DFT results

compound & symmetry & functional & calculated bandgap energy [eV] \\
\hline
Ba3As6N8O6 & P-3 & DD-RSH-CAM+SOC & 5.9 \\